DFT results

According to RPBE at r2SCAN's lattice, antisite N on the Al sublattice in w-AlN (defect charge +2, point group C3v) has an average distance between the defect N atom and 4 neighboring N atoms of 1.567 Å.